1. Y2Mn2Ga (#65): DFT (LDA) density of states within about 0.2 eV of the Fermi energy 0.875 states/eV per atom
2. ordered Al0.5In1.5SSe2 (#8), in the unit cell of AlGa3S2Se4: LAK theoretical E_gap 2.04 eV